Formula	Symmetry	Method	Remark	Electron effective mass [electron masses]
monoclinic BiLaNa2S2Se2	P2/m, monoclinic	r²SCAN+D4	doubtful	0.40
FrCs2I2Br	Cm	r²SCAN	-	0.36
monoclinic AlAsGa2S3	Cm, monoclinic	TASK	-	0.25
tetragonal GaNaSe2	I4/mcm, tetragonal	r²SCAN	-	0.36
orthorhombic ordered Ba0.25Sr0.5Ca0.25Te	Cmmm, orthorhombic	PBEsol+D3(BJ)-ATM	doubtful	0.33
BeHgCd2S4	R3m	GGA-PBEsol	-	0.12
orthorhombic Al3Ga2InSb6	Pmm2, orthorhombic	AM05	-	0.04
monoclinic Gd2O7Si2	C2/m, monoclinic	PBEsol+U	-	0.51
orthorhombic Br2CaClK	Cmcm, orthorhombic	GGA-PBEsol	-	0.74
Na2HgBr3Cl	Cm	DFT-LDA	-	0.28
orthorhombic Li3Lu2Pt3ScSi3	Imm2, orthorhombic	r²SCAN+SOC	doubtful	0.50
triclinic SScSe3TlZn	P1, triclinic	r²SCAN	-	0.58
MgHgF4	P4/mmm	r²SCAN	-	0.45
monoclinic HgLi2Se3SiTe	Cm, monoclinic	HSE	-	0.18
CdPtH6	R-3	DFT-LDA	-	0.31
monoclinic ordered Cd0.5Zn0.5Sn0.5Ge0.5S2	Pm, monoclinic	HSE	-	0.53